Computed values

SevenNet-l3i5 (machine-learned potential) gives In₃Sc₃Sb₂Te₄ (space group #2) (remark: doubtful: the cell and its end members may not have kept one structure) an enthalpy of mixing ΔH_mix from the C2/c end members Sc₃SbTe₂ and In₃SbTe₂ of -7.319 meV per atom.